wurtzite AlN in P63mc, Ir on Al's site, net spin 2 μB at charge 0 and 3 μB at charge -1 by HSE06 hybrid DFT (remark: such energies were too low in their lab check) -> vertical emission energy for radiative electron capture at charge state 0 1.37 eV, E_opt (vertical), electron photoionization to the conduction band from charge -1 3.32 eV, vertical transition energy for radiative hole capture, initial charge state -1 2.27 eV, optical ionization energy (vertical) for hole detrapping from charge 0 4.23 eV
freestanding (001)-oriented monoclinic ZrO₂ (P21/c) thin film with a thickness of 6 cation layers, 3 H₂O(ads) per side per cell, cell area 27 Å² by one-shot HSE06 on r2SCAN+rVV10 orbitals and geometries (remark: not checked against measurements; sensitive to the arrangement of H; the k-mesh can miss a band edge) -> depth of the bulk conduction band minimum below the mean vacuum level of the two faces 1.53 eV
interstitial oxygen near the interface between HfO₂ and Si(001), 0.5 Å into the Si from interface 2, the lower (001) face of Si against HfO2, bonded to 2 Si at charge 0 by r2SCAN meta-GGA (remark: one site in one model; shallow levels aren't counted) -> charge state of lowest formation energy over the whole Si band gap 0.00 e
clean GaP(110), etch step PF3(g) → F (on 1 Ga) + PF2 (on 1 P) (PF3 breaking its P-F bond), surface area of 1.25 nm² per cell by RPBE//r2SCAN+rVV10 (remark: not checked against measurements) -> barrier height measured from the adsorbed state 0.68 eV, saddle-point energy relative to the separated reactants 0.82 eV, activation barrier in the reverse direction 0.50 eV, overall energy barrier (largest energy rise from any state to any later state) 0.82 eV
an extra Pt atom in fluorosilicate glass (SiOF) with 7% F, charge 0, mean over cells by r2SCAN meta-GGA (remark: the glass is a bond-switching model) -> Q_Bader(Pt) at the initial minimum of the migration path -0.18 e, M_tot at the migration IS 0.0 μ_B, minimum Pt–neighbour separation at the beginning of the migration path 1.96 angstrom, strain energy of the glass in the initial state of migration 4.28 eV
amorphous In-Zn oxide (In:Zn = 1:3), Zn atom (bonded to 4 O; 2.87 Å from the defect) at an O vacancy (charge +2; the missing O was bonded to 1 In and 3 Zn; nearest metals Zn at 2.4 Å, In at 2.4 Å, Zn at 2.5 Å, Zn at 2.7 Å and Zn at 2.9 Å) by r2SCAN meta-GGA (remark: not checked against measurements; a learned potential made the glass; without the cell's charged background, about 0.2 eV higher per unit of positive charge; with the core hole its sign may differ) -> Zn 1s binding energy shift in the initial-state approximation, relative to the Zn mean in the pristine film 0.63 eV, initial-state ΔBE(Zn 1s) vs. the same atom without the defect 0.23 eV
gaseous SiHFI2, name: fluorodiiodosilane by binary-encounter-Bethe (BEB) theory on G0W0 levels//ωB97X-D3(BJ) (remark: not checked against measurements) -> electron-impact ionisation rate coefficient for Maxwellian electrons at kT = 2 eV 5.6e-16 m³/s, electron-impact ionisation rate coefficient for Maxwellian electrons at kT = 3 eV 4.4e-15 m³/s, electron-impact ionisation rate coefficient for Maxwellian electrons at kT = 5 eV 2.6e-14 m³/s, electron-impact ionisation rate coefficient for Maxwellian electrons at kT = 10 eV 1.2e-13 m³/s
reconstructed clean β-Si₃N₄(0001), one impact of a neutral 15 eV Ar atom, along the surface normal, aimed 0.1 Å off the outermost atom (N), line of flight 0.10 Å from N at the top and 1.47 Å from Si 0.6 Å down from the top, substrate at 0 K by r2SCAN molecular dynamics (remark: not checked against measurements; one trajectory, not a mean) -> N_broken (slab bonds, final) 0.00
aqueous reaction HOCl + H16Si10 (SMILES [SiH2]1[SiH]2[SiH2][SiH]3[SiH2][SiH]1[SiH2][SiH]([SiH2]2)[SiH2]3) → HCl + H16OSi10 (SMILES O1[SiH2][SiH]2[SiH2][SiH]3[SiH2][SiH]1[SiH2][SiH]([SiH2]2)[SiH2]3), undissociated species, c = 1 mol/L, pure H2O as implicit solvent only by PBE0-D3(BJ)/SMD//B3LYP-D4 (remark: checked against only a few measurements) -> ΔG of reaction (25 °C) -354.9 kJ mol⁻¹
amorphous La2Si2O7, one N2 molecule, at one cell's lowest site, centred 2.37 Å from the nearest atom of the undisturbed glass, closest contact N to O 2.40 Å by r2SCAN+rVV10 (remark: not checked against measurements; a learned potential made the glass) -> ΔE_sol (free gas → dissolved state, negative if exothermic) 0.50 eV, zero-point energy (ZPE) contribution to the energy of solution 0.07 eV
diamond cubic Si in Fd3̄m, Se_Si-Au_Si complex, most favourable atomic arrangement for each defect charge by DD-r2SCAN -> trap level E_t − E_v (0/-) 0.97 eV, pressure coefficient of the (0/-1) charge transition level with respect to the valence band edge -3 meV/GPa, d[E_C − ε(0/-1)]/dP -14 meV/GPa
cluster of 6 Sn atoms on the bare TaC(100) surface, minimum-energy configuration found, non-reacted with the surface by DFT (PBEsol) (remark: the same calculation in r2SCAN+rVV10 missed its lab check; a larger cell may hold a lower, longer shape) -> average adatom–adatom binding energy per atom of the cluster, isolated-adatom reference (positive = attractive) 0.06 eV, single-atom removal energy, referenced to an isolated adatom on the surface 0.03 eV, energy cost of dividing into two surface-bound clusters with 4 and 2 atoms -0.08 eV, energy cost of dividing into two surface-bound clusters with 3 and 3 atoms -0.09 eV
monoclinic HfO₂, In_Hf-C_O complex, charge 0, spin 1/2, on the O site with 3 Hf at a mean 2.08 Å, about C1 symmetry, nucleus: Hf with 7 O at 2.04 to 2.26 Å, 3.02 Å from the atom with the most spin by PBEsol on HSE06 geometries -> spin density integrated over the atom's Voronoi cell 0.013 electrons
amorphous InZnO_x (In/Zn = 1/1), O atom (bonded to 3 In and 1 Zn; 2.43 Å from the defect) at an O vacancy with one H 4.6 Å away (charge -1; as H on metal; the missing O was bonded to 3 In and 1 Zn; the metals nearest to the vacant site are In at 1.7 Å, In at 2.3 Å, In at 2.5 Å, In at 2.5 Å and Zn at 3.5 Å) by HSE06 on r2SCAN geometries (remark: such values missed their lab check; a learned potential made the glass; it may ionize in a larger cell; metals trap two of the electrons, and in HSE06 such forms are almost never as stable as charge +1) -> electric quadrupole coupling constant C_Q of the O-17 nucleus -1.48 MHz
aqueous conversion of [Te(H2PO4)(OH)3] (seesaw, singlet, ligand bound by 1 phosphoryl O, protonated at phosphoryl O ×2) to [Te(H2PO4)(OH)3(H2O)] (square pyramidal, singlet, ligand bound by 1 phosphoryl O, protonated at phosphoryl O ×2), balanced by liquid water; ligand, in any protonation state: phosphate by LC-ωPBE-D3(BJ)/SMD//B3LYP-D4 with no outer waters (remark: not checked against measurements) -> standard-state Gibbs free energy change (25 °C) 12.1 kJ mol⁻¹
reaction Rh(hfac)(CO)2(g) + 17/2 H2(g) → Rh(s) + 4 CO(g) + 3 CH4(g) + 6 HF(g), hfac: hexafluoroacetylacetonate by rev-vdW-DF2 (remark: this method missed its lab check, putting depositions too far uphill) -> ΔE_elec of reaction -3.08 eV, Gibbs free energy of reaction at 200 °C and 1 bar partial pressure of each gas -5.55 eV, Gibbs free energy of reaction at 300 °C and 1 bar partial pressure of each gas -6.24 eV, Gibbs free energy of reaction at 400 °C and 1 bar partial pressure of each gas -6.91 eV